First-principles data

Compound & Case & Theory & Result \\
\hline
antipolar orthorhombic (Pbca) ZrO2 with Y on 12.5% of the cation sites and compensating vacancies on 3.12% of the O sites, with the dopants clustered on neighbouring sites & no external stress, supercell composition Zr$_{28}$Y$_4$O$_{62}$ & r2SCAN+rVV10 & mean Bader charge on Y atoms 2.24 e; mean Bader charge on Zr atoms 2.68 e; mean Bader charge on O atoms -1.36 e \\
tetragonal (P42/nmc) ZrO2 with Y on 12.5% of the cation sites and Mo on 6.25% of the cation sites & stress-free, one quasi-random Zr26Y4Mo2O64 cell & r2SCAN+rVV10 & mean Bader charge on Y atoms 2.26 e; mean Bader charge on Zr atoms 2.70 e; mean Bader charge on Mo atoms 2.83 e; mean Bader charge on O atoms -1.32 e \\